Compound; Case; Method; Remark; Thermochemical threshold energy at 0 K [eV]
gas-phase dissociative electron attachment e⁻ + LaMeCl2 → LaMeCl + Cl⁻; -; r²SCAN-D4//ωB97X-D3(BJ); not checked against measurements; 1.68
gas-phase dissociative ionization e⁻ + AlCl2(hfac) → AlCl(hfac) + Cl⁺ + 2 e⁻; hfac: hexafluoroacetylacetonato; PBE0-D3(BJ)//ωB97X-D3(BJ); not checked against measurements; 17.42